Crystal, Symmetry, System, Theory, Result
Nb5V5Cr2, #51, "(2,2) superlattice", r²SCAN, mean nearest-neighbour (NN) distance of niobium for a coordination number of 8 2.759 Å
Nb3V3Ru2, C2/m, 2 + 2 superlattice, r²SCAN, mean nearest-neighbour (NN) distance of niobium for a coordination number of 8 2.733 Å; mean nearest-neighbour (NN) distance of vanadium for a coordination number of 8 2.653 Å
Nb5V5Pd2, Pmma, 2 + 2 superlattice, r²SCAN, mean nearest-neighbour (NN) distance of niobium for a coordination number of 8 2.785 Å